DFT-PBEsol predicts that Ti6MoCo5 (space group Immm) has a density of states within about 0.4 eV of the Fermi energy of 0.912 states/eV per atom, a spin polarization near the Fermi level of 11.10 % and a maximum local spin moment of 0.573 μB.

DFT-PBEsol gives Ga₂In₂GeO₈ (space group C2/m) (-3% biaxial strain in (001), no Poisson relaxation) a ΔE vs. the undeformed cell of 27.06 meV per atom and an average in-plane stress (tensile positive) of -10.78 GPa.

DFT (LDA) predicts that AgH₂OCl (space group Pmma) ((001)-plane biaxial strain: -1%) (remark: doubtful) has a reciprocal of the direction-averaged inverse hole effective mass of 1.061 mₑ.

DFT-r2SCAN gives NiVZr₂Ge₂ (space group P4̄m2) (remark: doubtful) an E_form of -0.69 eV per atom.

M06-SX gives C₅FeO₅ (space group C2/c) (under an applied pressure of 3 GPa) a calculated E_g (direct) of 5.159 eV.

DFT-PBEsol predicts that AlIr₃ (space group I4/mcm) has a density of 18.02 g/cm^3, a ⟨d_NN⟩ of 2.527 Å, an a of 5.227 Å, a lattice constant c of 8.141 Å and a ⟨d_NN⟩ (Ir site, 12-fold coordination) of 2.726 Å.

DFT-PBEsol predicts that Al₃InAs₄ (space group I4/mmm) has a density of states within about 0.2 eV of the Fermi energy of 0.488 states/eV per atom.

DFT-PBEsol predicts that Mg₂Ag₃F₇ (space group I4/mmm) (under an applied pressure of 16 GPa) has a volume of 11.0 A^3/atom.

MS-PBEl predicts that AgIn₂P (space group Cmcm) has a density of states within about 0.2 eV of the Fermi energy of 0.405 states/eV per atom.

DFT-HSE06 predicts that CrRuP (space group Pnma) has an E_onset (α = 10 μm⁻¹) of 1.197 eV, a reflectance at 589 nm of 53.95 %, a n(589 nm) of 4.912, an Im(ñ) at 589 nm of 2.777, a n(193 nm) of 1.966 and an Im(ñ) at 193 nm of 2.011.

DFT-HSE06 predicts that CsRbLa2O4 (space group P-6m2) has a calculated band gap of 4.43 eV.

DFT-r2SCAN predicts that Sn₃MgC₄N₈ (space group R3̄m) has a m_e* of 0.56 mₑ.

DFT-HSE06 predicts that In₂RbCsBr₄ (space group C2) (ordered, space group C2, 100% unlike pairs) has a calculated band gap of 2.86 eV.

DFT-PBEsol gives AuCoMn₂Sb₂ (space group P4̄m2) a volume of 18.3 A^3/atom.

SevenNet-l3i5 (machine-learned potential) predicts that InAl2Ga2P3As2 (space group Cm) has a volume of 23.0 A^3/atom.

PET-OMAD-S (machine-learned potential) predicts that GaNa₂H₅ (space group P4/mmm) has a softest optical mode frequency at q = 0 (negative if unstable) of -239.2 cm-1.

DFT (LDA) predicts that vacancy-ordered double perovskite Rb₂SeBr₆ has a calculated E_g (direct) of 2.033 eV.

DFT-HSE06 gives GaRuCl₆ (space group R3̄) a modulus of rigidity (Hill average) of 28.60 GPa, a Young's modulus E in the Hill approximation of 70.10 GPa, an elastic modulus C11 of 69.53 GPa, an elastic modulus C12 of 15.94 GPa, an elastic modulus C13 of 32.13 GPa and an elastic modulus C33 of 96.09 GPa.

rev-vdW-DF2 predicts that Ta₃SBr₇ (space group Cm) has a reflectance at 589 nm of 24.98 %, a n(589 nm) of 2.937, an Im(ñ) at 589 nm of 0.399, a n(193 nm) of 2.591 and an Im(ñ) at 193 nm of 1.680.

DFT-PBEsol gives CoLi₅SeO₂ (space group P4/mmm) a calculated band gap of 0.44 eV.

DFT-HSE06 predicts that CdSn₄Te₅ (space group I4) (lattice fixed to that of Sn₄GeTe₅) has a density of states within about 0.2 eV of the Fermi energy of 0.080 states/eV per atom.

LDA+U predicts that C₁₀H₆Cl₂AuI₄N₂ (space group P1̄) has a density of states within about 0.4 eV of the Fermi energy of 0.112 states/eV per atom.

DFT-r2SCAN predicts that sellaite (magnesium fluoride) has an a of 4.622 Å, a lattice constant c of 3.046 Å, a density of 3.179 g/cm^3, a ⟨d_NN⟩ of 1.980 Å, a shortest bond length from F to its first coordination sphere of 1.980 Å and a maximum distance from F to its first-shell neighbors of 1.995 Å. As measured, it has a = 4.621, c = 3.053 Å and a density of 3.2 g/cm³ (polycrystal, hot-pressed).

MACE-MPA-0 (machine-learned potential) gives HgCu₂GeSeTe₃ (space group Cm) a softest optical mode frequency at q = 0 (negative if unstable) of 34.00 cm-1.

vdW-DF-C09 predicts that Cu₅CoRu₂ (space group P3m1) (remark: doubtful: it includes the strain energy of another functional's geometry) has an E_form of 0.19 eV per atom.

DFT-PBEsol predicts that Pd4ZnAg2 (space group Immm) has a density of states within about 0.2 eV of the Fermi energy of 0.608 states/eV per atom.

WC predicts that Mg5Zr4 (space group I4/mmm) (+2% biaxial strain in the (110) plane, other dimensions held) has a density of states within about 0.2 eV of the Fermi energy of 0.732 states/eV per atom.

rVV10 predicts that C₁₀H₆Br₂AgAt₄N₂ (space group P1̄) (under an applied pressure of 1 GPa) (remark: doubtful: the average over energy may be far from the value at the Fermi level itself, and can even change the other way) has a density of states within about 0.4 eV of the Fermi energy of 0.186 states/eV per atom.

vdW-DF3-opt1 predicts that ZrTaCSn (space group P3m1) (ordered, space group P3m1, 33% unlike pairs) has a density of states within about 0.4 eV of the Fermi energy of 0.493 states/eV per atom.

optPBE-vdW gives Zn4SnSiO8 (space group P3m1) a calculated E_g (direct) of 1.235 eV.

DFT-PBEsol predicts that KP₃O₈ (space group C2/m) has a volume of 12.4 A^3/atom.

DFT-r2SCAN gives PdCo₂La₆ (space group P3̄1m) a K_0 of 21 GPa.